Calculations on the (110) face of tetragonal CuCd2GaTe4 [I-42m] with band alignment (HSE06, as a correction to r2SCAN+rVV10) yield a band-edge margin for hydrogen production at pH 7 with the HSE06 hybrid functional of 0.13 eV, a HSE06 driving force for water oxidation at pH 7 of 0.15 eV and a minimum HSE06 band-edge margin of the lowest-energy surface for straddling the water redox potentials at neutral pH of 0.13 eV.
With band alignment (HSE06, as a correction to r2SCAN+rVV10), we obtain for the (001) surface of Hg3BeTe4 [I-42m] (against: water) (remark: about 0.5 eV less on a face of like energy) a band-edge margin for hydrogen production at pH 7 with the HSE06 hybrid functional of 0.03 eV.
With band alignment (HSE06, as a correction to r2SCAN+rVV10), we obtain for the (11-20) surface of HgGa4As4S [R3m] a band-edge margin for hydrogen production at pH 7 with the HSE06 hybrid functional of -0.25 eV, a HSE06 driving force for water oxidation at pH 7 of 0.17 eV and a minimum HSE06 band-edge margin of the lowest-energy surface for straddling the water redox potentials at neutral pH of -0.25 eV.
Calculations on the (010) face of columbite calcium metaniobate with band alignment (HSE06, as a correction to r2SCAN+rVV10) (remark: about 0.6 eV more on a face of like energy) yield a band-edge margin for hydrogen production at pH 7 with the HSE06 hybrid functional of 0.65 eV and a minimum HSE06 band-edge margin of the lowest-energy surface for straddling the water redox potentials at neutral pH of 0.65 eV.